{"formula": "hydroxylated Al2O3(0001) of the α phase, with 15.3 bridging OH groups per nm²", "case": "reaction O-H* + Ti(OEt)4 → O-Ti(OEt)3* + EtOH (first ligand exchange), 1.37 nm² surface cell", "xc": "r2SCAN+rVV10", "TS bond length of the new H-O bond [Å]": 1.97, "TS bond length of the new Ti-O bond [Å]": 1.92, "TS bond length of the scissile O-H bond [Å]": 0.98, "TS bond length of the scissile Ti-O bond [Å]": 1.90, "lower bound on the imaginary frequency of the transition state [cm-1]": 1020}
{"formula": "hydroxylated β-Ga2O3(010), with 5.8 terminal OH and 5.8 bridging OH per nm²", "case": "reaction OH* + phenol → OPh* + H2O (surface group's replacement), 1.37 nm² cell", "xc": "r2SCAN+rVV10", "d(H–O) at the TS (bond formed) [Å]": 1.20, "d(Ga–O) at the TS (bond formed) [Å]": 2.09, "TS bond length of the O–H bond that is cleaved [Å]": 1.22, "TS bond length of the Ga–O bond that is cleaved [Å]": 2.07, "lower bound on the imaginary frequency of the transition state [cm-1]": 748}
{"formula": "α-cristobalite SiO2(101) surface with a single-silanol density of 4.9 nm⁻²", "case": "reaction O-H* + Co(acac)2 → O-Co(acac)* + Hacac (first ligand exchange), surface cell area 1.63 nm²", "xc": "r2SCAN+rVV10", "d(H–O) at the TS (bond formed) [Å]": 1.09, "d(Co–O) at the TS (bond formed) [Å]": 1.98, "TS bond length of the O–H bond that is cleaved [Å]": 1.32, "R(Co-O) in the transition-state geometry, shorter of the two bonds broken [Å]": 2.02, "TS bond length of the longer of the two Co–O bonds that are cleaved [Å]": 2.81, "lower bound on the imaginary frequency of the transition state [cm-1]": 40}